Computed values

Crystal; Symmetry; Case; Functional; Magnetic moment [μB per atom]; measured
MoVS2Se2; P3m1; P = 1 GPa; optB86b-vdW; 0.13; -
Fe7Co; Im-3m; -; DFT (PBEsol); 2.22; -
MnCr2Se4; P-1; -2% biaxial strain parallel to (001); DFT (PBEsol); 0.00; -
PtCo4Pd; P2/m; -; HSE06 hybrid DFT; 1.56; -
Gd6TeO12; R-3; -; LDA+U; 2.21; -
Fe4SbAs; Imma; -; HSE06 hybrid DFT; 2.03; -
Rh6CuNiAl4; I4/mmm; -1.5% biaxial strain in the (100) plane; HSE06 hybrid DFT; 0.14; -
NiFBr; P21/m; -; DFT-LDA; 0.67; -
Heusler MnPd2Sn; -; -; optB86b-vdW; 1.03; saturation moment per atom = 1.05 μB
Ti3Co2Cu; P4/mmm; -1.5% biaxial strain parallel to (001); DFT-LDA; 0.00; -
half-Heusler CoNbSb; F-43m; using the CoZnSb cell parameters; MS1; 0.00; -
CaCuF6; R-3; -; r²SCAN+D3(BJ)-ATM; 0.12; -